First-principles data

- Ru(0001), with a quarter layer of O in hcp hollows (2×2), surface Ru atom (bonded to H and 9 Ru, and to Se of the adsorbate; 1.1 Å below the adsorbate-free surface's top heavy atom) beside reacted H2Se (split into HSe (on Ru) and H (on Ru)), coverage 0.99 per nm²: PBEsol ΔSCF on r²SCAN+rVV10 geometries (remark: its lab check passed, but had no case like this; other products may be lower) Ru 3d5/2 XPS peak position on a Fermi-referenced binding-energy scale calibrated with one measured line 279.68 eV, ΔBE(Ru 3d5/2) vs. the substrate peak -0.32 eV
- bare, unpassivated (110) RuAl, Ru atom (bonded to 10 C) of intact adsorbed RuCp2, adsorbate coverage of 1.00 per nm²: RPBE ΔSCF on r²SCAN+rVV10 geometries (remark: its lab check passed, but had no case like this; its calibration, in a metal, may not carry over; at best metastable, as a reacted form is lower; a charge-transfer final state, so the main line may lie higher; less sure for a transition metal in a compound) Ru 3d5/2 XPS peak position on a Fermi-referenced binding-energy scale calibrated with one measured line 280.40 eV
- surface-hydroxylated m-HfO₂(-111) (2.3 OH_t and 2.3 OH_br per nm²), Ru atom (in C8H8O2Ru; bonded to 6 C, and to O of the surface) of the adsorbed product of the step Ru(chd)(CO)3 → Ru(chd)(CO)2* + CO (chd = 1,3-cyclohexadiene), adsorbate coverage of 0.76 per nm²: HSE06 ΔSCF on r²SCAN+rVV10 geometries (remark: its lab check passed, but had no case like this; its calibration, in a metal, may not carry over; the product may have lower forms; less sure for a transition metal in a compound) EB(Ru 3d5/2) (adsorbate-free surface E_vac = 0, calibrated to one experimental line) 286.21 eV
- pristine W(110), Ru atom (in C8H10O2Ru; bonded to 6 C, and to W of the surface) of the adsorbed product of the step Ru(dmbd)(CO)3 → Ru(dmbd)(CO)2* + CO* (dmbd = 2,3-dimethylbutadiene), adsorbate coverage of 0.88 per nm²: RPBE ΔSCF on r²SCAN+rVV10 geometries (remark: its lab check passed, but had no case like this; its calibration, in a metal, may not carry over; the product may have lower forms; less sure for a transition metal in a compound) Ru 3d5/2 XPS peak position on a Fermi-referenced binding-energy scale calibrated with one measured line 279.93 eV
- pristine Ir(111), Ru atom (bonded to 6 C, and to 3 Ir of the surface) of intact adsorbed RuCp2, adsorbate coverage of 0.98 per nm²: PBEsol ΔSCF on r²SCAN+rVV10 geometries (remark: its lab check passed, but had no case like this; partly dissociated, with a bond stretched by over 18%; its calibration, in a metal, may not carry over; at best metastable, as a reacted form is lower; less sure for a transition metal in a compound) Ru 3d5/2 XPS peak position on a Fermi-referenced binding-energy scale calibrated with one measured line 279.74 eV
- pristine Pt(111), Ru atom (in C10H9Ru; bonded to 10 C, and to Pt of the surface) of the adsorbed product of the step RuCp2 → C10H9Ru* + H* (RuCp2 dissociates at a C-H bond of a ring), adsorbate coverage of 0.94 per nm²: RPBE ΔSCF on r²SCAN+rVV10 geometries (remark: its lab check passed, but had no case like this; the program warned about the relaxation's electronic state; its calibration, in a metal, may not carry over; the product may have lower forms; less sure for a transition metal in a compound) Ru 3d5/2 XPS peak position on a Fermi-referenced binding-energy scale calibrated with one measured line 280.39 eV
- Si(100)-(2×1) with two H atoms per dimer, one at each end, Ru atom (in C7H10Ru; bonded to H and 5 C, and to 2 Si of the surface) of the adsorbed product of the step Si-H* + Ru(EtCp)(dmpd) → Si-Ru(EtCp)* + Hdmpd (dmpd = 2,4-dimethylpentadienyl), adsorbate coverage of 0.85 per nm²: PBEsol ΔSCF on r²SCAN+rVV10 geometries (remark: its lab check passed, but had no case like this; its calibration, in a metal, may not carry over; the product may have lower forms; less sure, as electrons probably drifted into a level that the hole pulls down; less sure for a transition metal in a compound) EB(Ru 3d5/2) (adsorbate-free surface E_vac = 0, calibrated to one experimental line) 284.51 eV